With DFT-r2SCAN, we obtain for LuHO in F-43m, cubic a density ρ of 9.37 g/cm^3, an energy above the convex hull of competing phases of -21 meV per atom and an E<sub>coh</sub> per atom of 5.64 eV per atom.
With DFT-r2SCAN, we obtain for Au5Sb7 in P-3m1 a formation enthalpy of 0.05 eV per atom.
With DFT-HSE06, we obtain for NaLiHgGeSe<sub>4</sub> in I-4, tetragonal a theoretical smallest direct gap of 2.31 eV and a theoretical E<sub>gap</sub> with SO coupling of 2.24 eV.
Calculations on ThMo6Te3Se5 in R3 with DFT-HSE06 yield a theoretical smallest direct gap of 1.24 eV.
With isotropic Eliashberg theory in r2SCAN, we obtain for the titanium molybdenum nitride Ti<sub>7</sub>MoN<sub>8</sub> in R3m, rhombohedral a superconducting transition temperature from isotropic Eliashberg theory of 12.1 K.
With DFT-r2SCAN, we obtain for the magnesium zinc oxide MgZnO<sub>2</sub> in P3m1, trigonal a shear elastic modulus of 46 GPa and a Young's modulus (Y) of 125 GPa.
With DFT-r2SCAN, we obtain for the sodium nickel oxide NaNi<sub>4</sub>O<sub>5</sub> in C2/m, monoclinic a mean atomic volume of 9.2 A^3/atom.
With DFT-r2SCAN, we obtain for monoclinic Y<sub>2</sub>MoO<sub>6</sub> a density ρ of 5.35 g/cm^3, an energy above the convex hull of competing phases of -42 meV per atom and an E<sub>coh</sub> per atom of 6.64 eV per atom.